Computed values

Calculations on antipolar orthorhombic Pbca HfO2 with cation fractions of 3.12% lanthanum and 3.12% phosphorus (zero external stress, random alloy modelled by one Hf30LaPO64 SQS) with r²SCAN+rVV10 (remark: not checked against measurements) yield an energy relative to the polar orthorhombic Pca2_1 phase of 4.1 meV per formula unit.

With r2SCAN, we obtain for the nonpolar orthorhombic Pbcn polymorph of Hf0.5Zr0.5O2 in which La occupies 6.25% of the metal positions and Cl occupies 3.12% of the anion positions (zero external stress, random alloy modelled by one Hf15Zr15La2O62Cl2 SQS) (remark: not checked against measurements) an energy relative to the polar orthorhombic Pca2_1 phase of 7.7 meV per formula unit.

Calculations on Mg-doped, O-deficient tetragonal Hf0.75Zr0.25O2 (P42/nmc) with Mg on 3.12% of cation sites and compensating vacancies on 1.56% of O sites (zero external stress, random alloy modelled by one Hf23Zr8MgO63 SQS) with HSE06 on r²SCAN+rVV10 geometries (remark: the same calculation in r2SCAN+rVV10 missed its lab check) yield an energy relative to the polar orthorhombic Pca2_1 phase of 47.6 meV per formula unit.

Calculations on Si-Ti co-doped Pbcn HfO2 (6.25 cat.% Si, 6.25 cat.% Ti) (zero external stress, random alloy modelled by one Hf28Si2Ti2O64 SQS) with r²SCAN+rVV10 (remark: not checked against measurements; the polar phase is strongly distorted) yield an energy relative to the polar orthorhombic Pca2_1 phase of 16.6 meV per formula unit.

Calculations on the antipolar Pbca phase of HfO2 with Cr substituted on 12.5% of the cation sites and 3.12% of the O sites vacant for charge compensation (zero external stress, random alloy modelled by one Hf28Cr4O62 SQS) with HSE06 on r²SCAN+rVV10 geometries (remark: not checked against measurements) yield an energy relative to the polar orthorhombic Pca2_1 phase of -3.9 meV per formula unit.

With r²SCAN+rVV10, we obtain for monoclinic (P21/c) Hf0.5Zr0.5O2 with Eu on 6.25% of the cation sites and compensating vacancies on 1.56% of the O sites (stress-free, one quasi-random Hf15Zr15Eu2O63 cell) (remark: not checked against measurements) an energy relative to the polar orthorhombic Pca2_1 phase of -22.9 meV per formula unit.

Calculations on monoclinic (P21/c) HfO2 with Sr on 3.12% of the cation sites, compensating vacancies on 1.56% of the O sites and uncompensated vacancies on 3.12% of the O sites (stress-free, one quasi-random Hf31SrO61 cell) with LDA (remark: not checked against measurements) yield an energy relative to the polar orthorhombic Pca2_1 phase of -28.2 meV per formula unit.

Calculations on tetragonal (P42/nmc) Hf0.5Zr0.5O2 co-doped with 3.12 at.% Ba and 6.25 at.% Ta (cation basis) (zero external stress, random alloy modelled by one Zr15Hf14Ta2BaO64 SQS) with HSE06 on r²SCAN+rVV10 geometries (remark: the same calculation in r2SCAN+rVV10 missed its lab check; the tetragonal cell is distorted, and is tetragonal only on average) yield an energy relative to the polar orthorhombic Pca2_1 phase of 28.5 meV per formula unit.

With r²SCAN+rVV10, we obtain for antipolar orthorhombic Pbca Hf0.5Zr0.5O2 with cation fractions of 3.12% calcium and 3.12% tungsten (zero external stress, random alloy modelled by one Hf15Zr15CaWO64 SQS) (remark: not checked against measurements) an energy relative to the polar orthorhombic Pca2_1 phase of -17.3 meV per formula unit.

Calculations on vacancy-compensated C-doped ZrO2 in the antipolar Pbca phase (anion sites 3.12% C, O sites 3.12% vacant) (supercell of Zr32C2O60, σ_ij = 0 for all components) with PBEsol (remark: not checked against measurements) yield an energy relative to the polar orthorhombic Pca2_1 phase of -4.5 meV per formula unit.

Calculations on dual cation-doped m-ZrO2 (P21/c) with Y on 12.5% and Ge on 6.25% of cation sites and charge-compensating vacancies on 3.12% of O sites (zero external stress, random alloy modelled by one Zr26Y4Ge2O62 SQS) with r2SCAN (remark: not checked against measurements; the polar phase is strongly distorted) yield an energy relative to the polar orthorhombic Pca2_1 phase of -10.5 meV per formula unit.

With HSE06 on r²SCAN+rVV10 geometries, we obtain for monoclinic (P21/c) Hf0.75Zr0.25O2 with Si on 6.25% of the cation sites (stress-free, one quasi-random Hf23Zr7Si2O64 cell) (remark: not checked against measurements) an energy relative to the polar orthorhombic Pca2_1 phase of -66.2 meV per formula unit.

With LDA, we obtain for antipolar orthorhombic Pbca HfO2 with cation fractions of 3.12% silicon and 3.12% titanium (zero external stress, random alloy modelled by one Hf30SiTiO64 SQS) (remark: not checked against measurements) an energy relative to the polar orthorhombic Pca2_1 phase of -7.4 meV per formula unit.

Calculations on the antipolar Pbca phase of Hf0.75Zr0.25O2 with La substituted on 12.5% of the cation sites and 3.12% of the O sites vacant for charge compensation (zero external stress, random alloy modelled by one Hf21Zr7La4O62 SQS) with r2SCAN (remark: not checked against measurements) yield an energy relative to the polar orthorhombic Pca2_1 phase of -3.1 meV per formula unit.

With HSE06 on r²SCAN+rVV10 geometries, we obtain for antipolar orthorhombic Pbca Hf0.5Zr0.5O2 with cation fractions of 12.5% yttrium and 6.25% molybdenum (zero external stress, random alloy modelled by one Hf13Zr13Y4Mo2O64 SQS) (remark: not checked against measurements) an energy relative to the polar orthorhombic Pca2_1 phase of 5.7 meV per formula unit.

With r2SCAN, we obtain for Hf0.5Zr0.5O2 with the monoclinic P21/c structure, C incorporated on 3.12% of anion sites, O-site vacancies (3.12%) providing charge compensation (zero external stress, random alloy modelled by one Hf16Zr16C2O60 SQS) (remark: not checked against measurements) an energy relative to the polar orthorhombic Pca2_1 phase of -50.0 meV per formula unit.